formula	theory	remark	migration barrier of the pair of substitutional Sc and a vacancy on Ru sites (along [1-100]) [eV]	migration barrier of the pair of substitutional Sc and a vacancy on Ru sites (along [11-2-3]) [eV]
Sc diffusing along the (11-22)[1-100] STGB of hcp Ru	DFT-r2SCAN	this method missed its lab check	2.66	2.09